Simulation summary

Task: estimate the r2SCAN+rVV10 result for the (1 1 0) facet of CuNiV<sub>2</sub> [P4/mmm] (8.8 Å film).
Answer: surface energy per unit area 2.87 J m⁻²